First-principles data

With r2SCAN+rVV10, we obtain for the (110) orthorhombic TlBrCl surface (space group Fmm2) (remark: perhaps lowered by a distortion) a γ_surf of 0.14 J m⁻².